With r2SCAN, we obtain for the 197Au Mössbauer resonance in Hf3Rh2Au3 in P-62m a QS(Au) of 3.33 mm/s, a principal EFG component Vzz at the Au site of 31.2 ×10²¹ V/m² and a η of the EFG at Au of 0.21.